Calculated properties

adsorbate-free W (110) facet, surface W atom (bonded to 10 W, and to O of the adsorbate; 0.1 Å above the adsorbate-free surface's top heavy atom; one of 3 alike) beside intact adsorbed acetic acid, coverage 0.88 per nm² by RPBE ΔSCF on r2SCAN+rVV10 geometries (remark: its lab check passed, but had no case like this; at best metastable, as a reacted form is lower) => W 4f7/2 XPS peak position on a Fermi-referenced binding-energy scale calibrated with one measured line 31.39 eV, W 4f7/2 binding energy shift relative to the substrate peak 0.00 eV
a-HfO₂ between two W(110) contacts (6.2 extra O/nm²), W atom (bonded to 13 W at 2.51 to 3.17 Å; 2.3 Å into the electrode from the electrode's outer plane) in a stack by LAK ΔSCF on r2SCAN geometries (remark: atoms' shifts narrowly missed their lab check; one small model of the interface; the stack has a lower, rebuilt form) => Fermi-level-referenced W 4f7/2 binding energy (calibrated with one measured line) 31.17 eV, EB(W 4f) − mean EB(W 4f, electrode interior) 0.01 eV